DFT results

Si-I, defect pair of a carbon interstitial and a carbon interstitial, charge -1, spin 1/2, about Cs symmetry, nucleus: Si with 4 Si at 2.32 to 2.36 Å, 3.43 Å from the atom with the most spin, mean of 2 alike / hybrid DFT (HSE06) (remark: the isotropic part lacks core polarization) / ²⁹Si principal hyperfine coupling constant (smallest in magnitude) -25.4 MHz / middle principal silicon-29 HFC value by magnitude -26.0 MHz / ²⁹Si HF tensor principal value A_ii (largest in magnitude) -37.5 MHz
alpha-quartz SiO2 (P3221), Ag on Si's site, charge -2, spin 1/2, about C2 symmetry, nucleus: Si with 4 O at 1.55 to 1.66 Å, 3.34 Å from the atom with the most spin, mean of 2 alike / hybrid DFT (HSE06) (remark: the isotropic part lacks core polarization) / ²⁹Si principal hyperfine coupling constant (smallest in magnitude) -1.92 MHz / middle principal silicon-29 HFC value by magnitude -2.54 MHz / ²⁹Si HF tensor principal value A_ii (largest in magnitude) -5.34 MHz
4H-CSi (P63mc), defect pair of nitrogen substituting for carbon and oxygen substituting for carbon, 4H polytype, charge 0, spin 1/2, on the hexagonal site of C and the quasi-cubic site of C, about Cs symmetry, nucleus: Si with 4 C at 1.87 to 1.90 Å, 3.1 Å from the atom with the most spin, mean of 2 alike / hybrid DFT (HSE06) (remark: this charge is never the stable one; the isotropic part lacks core polarization) / ²⁹Si principal hyperfine coupling constant (smallest in magnitude) -37.1 MHz / middle principal silicon-29 HFC value by magnitude -37.4 MHz / ²⁹Si HF tensor principal value A_ii (largest in magnitude) -39.4 MHz
β-N4Si3, arsenic substituting for silicon, charge -2, spin 1/2, about C1 symmetry, nucleus: Si with 4 N at 1.70 to 1.76 Å, 2.91 Å from the atom with the most spin / hybrid DFT (HSE06) (remark: this charge is never the stable one; the isotropic part lacks core polarization) / ²⁹Si principal hyperfine coupling constant (smallest in magnitude) -16.5 MHz / middle principal silicon-29 HFC value by magnitude -17.2 MHz / ²⁹Si HF tensor principal value A_ii (largest in magnitude) -20.4 MHz